First-principles data

Within ωB97M-V//ωB97X-D3(BJ), gaseous MoF5(hmds) (name: (bis(trimethylsilyl)amido)pentafluoromolybdenum) is found to have a Mo 4d contribution to the orbital occupied by the extra electron at the optimized anion geometry of 67 %, a F 2p contribution to the orbital occupied by the extra electron at the optimized anion geometry of 23 %, a portion of the geometry-optimised anion's extra-electron orbital falling outside the shells occupied in the free atoms of 6 % and an excess-electron orbital RMS radius (optimised anion) of 1.4 angstrom.